monoclinic (P21/c) ZrO2 with Nb on 12.5% of the cation sites and N on 6.25% of the anion sites (stress-free, one quasi-random Zr28Nb4O60N4 cell) was studied in HSE06, where its direction-averaged clamped-strain static permittivity equals 21.5, its smallest principal component of the clamped static dielectric tensor equals 17.2, its intermediate principal value of the clamped static dielectric tensor equals 22.9 and its largest principal static dielectric constant at fixed strain equals 24.5.